First-principles data

At the HSE06+D3(BJ) level, an O vacancy near the interface between amorphous HfO2 and monolayer WS2, HfO2 on top (distance to interface 1 = 4.2 Å, in a-HfO2, Hf coordination number 3) (remark: one site in one model; one charge is only metastable; a lower structure may be missing; this method missed its lab check; includes rebonding) shows a vertical level above valence band of monolayer WS2 (charge +1 to +2) of 0.73 eV, a reorganization energy in the final charge state, q = +1 → +2 of 1.57 eV and a configuration-coordinate difference ΔQ between the +2 and +1 charge states of 10.5 amu^½ Å.